Simulation summary

LaCo (Cmcm, no. 63) by DFT-PBEsol => net moment 0.24 μB/atom
NiSiO3 (R-3), -0.75% uniaxial strain along [0001] by DD-RSH-CAM => net moment 0.40 μB/atom
Cr3Cu2 (I4/mmm, no. 139), P = 4 GPa by r2SCAN+rVV10 (remark: doubtful) => net moment 0.66 μB/atom
ZnRh2 (Fd-3m), on the lattice of MgRh2 by OFR2 (remark: doubtful) => net moment 0.00 μB/atom
Sr2Au2CoO2S2 (I4/mmm, no. 139) by DFT-HSE06 => net moment 0.33 μB/atom
LiRuF6 (P312, no. 149), +3% (11-20) biaxial strain, out-of-plane dimension fixed by DD-PBE0 => net moment 0.38 μB/atom
Mo4Se3 (R-3m, no. 166), cell parameters taken from Bi4Se3 by EV93 => net moment 0.86 μB/atom
NiAuCu2 (R3m, no. 160) by DFT-PBEsol => net moment 0.04 μB/atom
GdYBi (I4/mmm, no. 139) by DFT-HSE06 => net moment 2.85 μB/atom
CoHgC4N4Se3S (P1, no. 1), cell parameters taken from CdHgC4N4Se3S by r2SCANh => net moment 0.21 μB/atom
MnIr8 (I4/mmm, no. 139) by MS-PBEl => net moment 0.17 μB/atom
CoRuAu2 (I-4m2, no. 119) by DFT-PBEsol => net moment 0.80 μB/atom
Lu6CoO12 (R-3, no. 148) by DFT-PBEsol => net moment 0.15 μB/atom
CoNi3F4Br4 (Cm, no. 8) by rVV10 (remark: not the ground state) => net moment 0.75 μB/atom
MnIrCoGe (F-43m, no. 216), P = 6 GPa by DFT (LDA) => net moment 1.26 μB/atom
paramontroseite vanadium(IV) oxide by DFT (LDA) => net moment 0.33 μB/atom
CaMn2P2 (P-3m1, no. 164) by DFT-r2SCAN => net moment 1.22 μB/atom
CsCl-type iron monoaluminide by r2SCAN+SOC => net moment 0.38 μB/atom
vacancy-ordered double perovskite K2RuBr6 by PBEsol+SOC => net moment 0.22 μB/atom
Cs2AlVTe4 (C2, no. 5) by DFT (LDA) => net moment 0.25 μB/atom
Mg3MnFe2Pt6 (Cmmm, no. 65) by PBEsol+SOC (remark: not the ground state) => net moment 0.94 μB/atom
Ge2RuNbO6 (R3, no. 146) by r2SCAN+rVV10 => net moment 0.10 μB/atom
CsCl-type cobalt monosilicide, (001) biaxial strain, ε = -0.75% by DFT-PBEsol => net moment 0.25 μB/atom
AgFeSb (P4/nmm, no. 129) by r2SCAN-L => net moment 0.83 μB/atom